Calculated properties

crystal, system, theory, remark, result
hydrogen-terminated silicon (100)-(2×1) with one hydrogen atom at each end of every dimer, "band of the bend of SiH bonded to three Si (2 modes per cell) at the reacting site before the step Si-H* + SiPh(OMe)3 → Si-SiPh(OMe)2* + MeOH, computational cell 1.2 nm² in area", PBEsol, not checked against measurements, IR band intensity per simulation cell (electric field along the surface normal) 0.1 km/mol
α-cristobalite SiO2(101) surface with 4.9 single silanol groups per nm², "band of the umbrella of CH3 bonded to O (2 modes per cell) at the reacting site after the step O-Hf(OMe)3* → O-HfH(OMe)2* + H2C=O (earlier: Hf(OMe)4 monomer binds at O-H and loses OMe as MeOH), computational cell 1.6 nm² in area", rev-vdW-DF2, not checked against measurements; the product may have lower forms, IR band intensity per simulation cell (electric field along the surface normal) 0.5 km/mol
clean Ru(0001), "band of the antisymmetric C-H stretch of CH3 bonded to Ru and Si (2 modes per cell) at the reacting site before the step Cl* + SiMe3* → SiMe3Cl (earlier: SiMe3Cl dissociates at its bond to Cl), computational cell 1.0 nm² in area", PBEsol, not checked against measurements, IR band intensity per simulation cell (electric field along the surface normal) 0.1 km/mol
clean Mo(110), "band of the twist of CH2 bonded to C and two Mo (mixed with the twist of CH2 bonded to C and three Mo; rock of CH2 bonded to C and two Mo; one mode per cell) at the reacting site after the step Et* → CH2=CH2* + H* (earlier: Et is adsorbed alone), computational cell 1.1 nm² in area", rev-vdW-DF2, not checked against measurements; the product may have lower forms, IR band intensity per simulation cell (electric field along the surface normal) 0.0 km/mol
amorphous InGaZnO4 with a surface OH density of 6.9 nm⁻², "band of the antisymmetric Si-O stretch of O bonded to C and Si (mixed with the O-C stretch of CH2 bonded to C and O; skeletal bend at Si bonded to four O; one mode per cell) at the reacting site after the step O-H* + Si(OEt)4 → O-Si(OEt)3* + EtOH, computational cell 1.2 nm² in area", PBEsol, "not checked against measurements; one small patch, and a learned potential made the glass; the product may have lower forms; rough, from few k-points", IR band intensity per simulation cell (sum over both field directions parallel to the surface) 150 km/mol
"TiN(111), with a full layer of O in the places of the next N, and H on one O in three", "band of the symmetric Ti-O stretch of OH bonded to three Ti (mixed with the Ti-O stretch of O bonded to three Ti; the higher in wavenumber of 2 such; 3 modes per cell), 0.9 nm² cell", rev-vdW-DF2, not checked against measurements; an idealized termination, IR band intensity per simulation cell (electric field along the surface normal) 0.0 km/mol
β-Si3N4(0001) with NH2 and NH coverages of 6.0 and 6.0 nm⁻², "band of the rock of CH3 bonded to N (the highest in wavenumber of 3 such; 2 modes per cell) at the reacting site after the step N-H* + HfCp(NMe2)3 → N-Hf(C5H5)(NMe2)2* + HNMe2, computational cell 1.5 nm² in area", PBEsol, not checked against measurements; the product may have lower forms, IR band intensity per simulation cell (electric field along the surface normal) 2.5 km/mol
"hydroxylated monoclinic ZrO2(001), with 7.5 bridging OH per nm²", "band of the bend of OH bonded to two Zr (the 2nd highest in wavenumber of 4 such; 3 modes per cell) at the reacting site after the step O-H* + HfCl4 → O-HfCl3* + HCl, 1.1 nm² cell", rev-vdW-DF2, not checked against measurements; the product may have lower forms, IR band intensity per simulation cell (electric field along the surface normal) 3.7 km/mol
adsorbate-free monoclinic HfO2(-111), "band of the symmetric C-H stretch of CH3 bonded to Si (the lower in wavenumber of 2 such; one mode per cell) at the reacting site after the step SiMe3Cl → SiMe3* + Cl*, computational cell 1.3 nm² in area", r2SCAN+rVV10, not checked against measurements; the product may have lower forms, IR band intensity per simulation cell (electric field along the surface normal) 2.4 km/mol
clean Cu(100), "band of the antisymmetric deformation of CH3 bonded to Si (mixed with the antisymmetric deformation of CH3 bonded to N; umbrella of CH3 bonded to N; 7 modes per cell) at the reacting site after the step SiMe3(NMe2) → SiMe3* + NMe2*, computational cell 1.0 nm² in area", rev-vdW-DF2, not checked against measurements; the product may have lower forms, IR band intensity per simulation cell (electric field along the surface normal) 1.5 km/mol
amorphous Al2O3 with a surface OH density of 7.2 nm⁻², "band of the O-H stretch of OH bonded to Al and Hf (one mode per cell) at the reacting site after the step O-H* + HfCl4 → O-HfCl3* + HCl, computational cell 1.1 nm² in area", PBEsol, "not checked against measurements; one small patch, and a learned potential made the glass; other bonds also changed, which the equation doesn't show; the product may have lower forms", IR band intensity per simulation cell (electric field along the surface normal) 31 km/mol
clean Al(111), "band of the C-C stretch of CH bonded to two C (the 2nd highest in wavenumber of 4 such; 2 modes per cell) at the reacting site after the step RuCp2 → Ru(C5H5)* + C5H5*, computational cell 1.1 nm² in area", rev-vdW-DF2, not checked against measurements; the product may have lower forms, IR band intensity per simulation cell (electric field along the surface normal) 0.1 km/mol
clean Rh(111), "band of the antisymmetric Ti-Cl stretch of Cl bonded to Rh and Ti (one mode per cell) at the reacting site after the step TiCl4 → TiCl3* + Cl*, computational cell 1.0 nm² in area", PBEsol, not checked against measurements; the product may have lower forms, IR band intensity per simulation cell (electric field along the surface normal) 0.1 km/mol
AlN(10-10) with 1 ML OH atop surface Al and 1 ML H atop surface N (one per site), "band of the antisymmetric N-C stretch of CH3 bonded to N (3 modes per cell) at the reacting site after the step O-H* + Hf(NMe2)4 → O-Hf(NMe2)3* + HNMe2, computational cell 0.9 nm² in area", r2SCAN+rVV10, not checked against measurements; noisy force constants; the product may have lower forms, IR band intensity per simulation cell (electric field along the surface normal) 17 km/mol
"4H-SiC(0001), with one OH on each top Si atom", "band of the bend of OH bonded to Si (7 modes per cell) at the reacting site before the step O-H* + Hf(NMe2)4 → O-Hf(NMe2)3* + HNMe2, 1.0 nm² cell", rev-vdW-DF2, not checked against measurements; an idealized termination, IR band intensity per simulation cell (electric field along the surface normal) 210 km/mol
clean Ir(111), "band of the rock of CH3 bonded to N (mixed with the antisymmetric deformation of CH3 bonded to N; the highest in wavenumber of 3 such; 4 modes per cell) at the reacting site after the step Ti(NMe2)4 → Ti(NMe2)3* + NMe2*, computational cell 1.0 nm² in area", rev-vdW-DF2, not checked against measurements; the product may have lower forms, IR band intensity per simulation cell (electric field along the surface normal) 6.9 km/mol